Simulation summary

When non-defect Ge–Ge bond near the interface of Ge(001) covered by GeO<sub>2</sub> (1.1 Å into the Ge from interface 1, total charge +1, reaction: Ge-H-Ge → Ge-Ge + H on a nearby anion) is calculated with HISS (remark: one path at one site in one model; the products have a lower arrangement; not checked against measurements), the reaction energy (final less initial state) is -0.33 eV.
We ran PBE0-D3(BJ) on r2SCAN+rVV10 geometries on one NO molecule in FSG dielectric (SiOF) with [F] = 7 at.% (Si<sub>36</sub>F<sub>8</sub>O<sub>68</sub>) (at one supercell's bottleneck, with a closest N–F contact of 2.58 Å and its centre 2.49 Å from the nearest atom of the empty host) (remark: not checked against measurements; the glass is a bond-switching model; the search can miss sites where the gas takes an electron or reacts) and found that its barrier to permeation (highest point of the easiest path through the glass, relative to the free gas) is 0.10 eV and its barrier to diffusion (highest point of the easiest path through the glass, relative to the lowest site) is 0.37 eV.
When the reaction O-H* + Mo(NtBu)2(NMe2)2 → O-Mo(NtBu)2(NMe2)* + HNMe2 (Mo(NtBu)2(NMe2)2 = bis(tert-butylimido)bis(dimethylamido)molybdenum) on methylated amorphous SiO2 (a model of SiOCH), with 2.8 Si-CH3 and 1.4 OH per nm² (1.45 nm² cell) is calculated with HSE06-D3(BJ)//r2SCAN+rVV10 (remark: not checked against measurements; one patch of a glass that a learned potential made; the slab may have a lower form), the reaction energy (from the separated reactants to the adsorbed products) is -1.86 eV, the reaction energy (from the separated reactants to the separated products) is -1.11 eV and the desorption energy of the gaseous product is 0.75 eV.
We ran r2SCAN on S trapped at a vacancy in W in Im-3m (S next to 9 W) and found that its shortest S-W distance is 2.49 Å and its distance of S from the nearest ideal W site (a vacated one) is 0.48 Å.
We ran PBEsol on HSE06 geometries on cobalt on the zinc site (Co<sub>Zn</sub>) in zincite (zinc oxide) (charge 0, spin 3/2, about C3v symmetry, nucleus: O with 3 Zn at 1.97 Å and 1 Co at 1.99 Å, 1.99 Å from the atom with the most spin, mean of 4 alike) (remark: not a gapped ground state in this method) and found that its isotropic ¹⁷O hyperfine coupling a is -10.1 MHz, its axial ¹⁷O hyperfine coupling b (A∥ = a + 2b) is -3.73 MHz, its quadrupole coupling eQVzz/h of ¹⁷O is -0.31 MHz and its net spin on the atom (in its Voronoi cell) is 0.123 electrons.
We ran r2SCAN on a Ga atom (bonded to 4 O; 3.68 Å from the defect) at an O vacancy holding two H (charge 0; as two H on metals; the missing O was bonded to 3 In and 1 Ga; nearest metals Ga at 1.7 Å, In at 2.1 Å, In at 2.3 Å, In at 2.6 Å and Zn at 3.4 Å) in amorphous InGaZnO4 (remark: such values missed their lab check; a learned potential made the glass) and found that its quadrupole coupling C_Q of ⁷¹Ga is 23.2 MHz and its field-gradient asymmetry η is 0.57.
When [SeO<sub>2</sub>(OH)]− in water (singlet trigonal-pyramidal species) is calculated with B3LYP-D4/C-PCM with 12 explicit outer waters, the mean bond length from Se to oxo is 1.684 Å, the mean bond length from Se to hydroxide is 1.835 Å, the mean number of hydrogen bonds donated to the outer waters is 1 and the mean number of hydrogen bonds accepted from the outer waters is 6.3.
We ran PBE0-D3(BJ)/SMD//B3LYP-D4 with no outer waters and a literature proton hydration energy on the aqueous half-reaction [RuF(H2O)5]²⁺ + e⁻ ⇌ [RuF(H2O)5]⁺ (remark: the same calculation in ωB97M-V/SMD missed its lab check; the method's mean absolute error on like measurements is 0.38 V) and found that its standard reduction potential vs SHE is 0.14 V.
We ran CCSD(T)//ωB97X-D3(BJ) on the ligand-exchange pathway from IrF<sub>6</sub> + SiCl<sub>4</sub> to IrClF<sub>5</sub> + SiCl<sub>3</sub>F in the gas phase (remark: not checked against measurements; strong spin-orbit coupling is left out) and found that its reaction enthalpy at 298 K is -95.2 kJ/mol.
When zinc on the yttrium site (Zn<sub>Y</sub>) in yttrium aluminum garnet (YAG) is calculated with DD-RSH-CAM (remark: a lower state may be missing; the host's gap may be too wide; this method missed its lab check), the transition level above valence band (+1/0) is 2.08 eV, the transition level below conduction band (+1/0) is 6.01 eV, the transition level above valence band (0/-1) is 2.56 eV and the transition level below conduction band (0/-1) is 5.53 eV.
We ran r2SCAN+rVV10//rev-vdW-DF2 on the reaction Al(CH3)2* → Al(CH3)* + CH3* on Al-terminated RuAl(100) (remark: this method puts whole depositions too far uphill) and found that its reaction energy (each species adsorbed separately) is 0.66 eV.
We ran transition-state theory on r2SCAN+rVV10 on the reaction AlMe3 → C3H8Al* + H* (by C-H scission; AlMe3 = trimethylaluminium) at a full inhibitor layer of (dimethylamino)trimethylsilane (bound by SiMe3(NMe2) → SiC5H14N* + ½ H2; 1.9 per nm²) on Ru(0001) (clean surface) (in-plane cell area 1.57 nm², pressure of the gas 10 Pa) (remark: not checked against measurements; from a constrained structure, not a true saddle; the inhibitors move aside, over an unknown barrier; the top may be a constrained point on the way into the layer; with estimated vibrations) and found that its log10 of the net rate per site in s⁻¹, ignoring competing reactions (150 °C) is 0.3, its log10 of the net rate per site in s⁻¹, ignoring competing reactions (250 °C) is 0.3 and its log10 of the net rate per site in s⁻¹, ignoring competing reactions (350 °C) is 0.4.